## hexagonal Mg1 P4 Rh6 (#187)
r²SCAN results
states at the Fermi level: 0.40 per eV per atom

## monoclinic La6 Pt1 S5 (#12)
r2SCAN+rVV10 results
states at the Fermi level: 0.42 per eV per atom

## tetragonal Sb2 Si1 Ti4 V1 (#140)
r²SCAN results
states at the Fermi level: 0.80 per eV per atom

## rhombohedral La4 Sc1 Se8 Y3 (#166)
r2SCAN+rVV10 results
states at the Fermi level: 0.51 per eV per atom

## orthorhombic B1 Hf1 (#63)
r²SCAN results
states at the Fermi level: 0.39 per eV per atom

## tetragonal Al1 Cu1 Pd2 (#139)
r²SCAN results
states at the Fermi level: 0.23 per eV per atom

## tetragonal Ge2 Ir2 Sm1 (#129)
r²SCAN results
states at the Fermi level: 0.47 per eV per atom

## tetragonal La4 N1 Sn2 (#139)
r²SCAN results
states at the Fermi level: 0.67 per eV per atom

## tetragonal Ag1 Mg5 Rh1 (#123)
r²SCAN results
states at the Fermi level: 0.36 per eV per atom

## orthorhombic Ag2 Al3 La2 (#63)
r²SCAN results
states at the Fermi level: 0.71 per eV per atom

## Fr2PdP (Amm2)
r2SCAN+rVV10 results
states at the Fermi level: 0.38 per eV per atom

## CaIr3Si7 (R-3c)
r²SCAN results
states at the Fermi level: 0.24 per eV per atom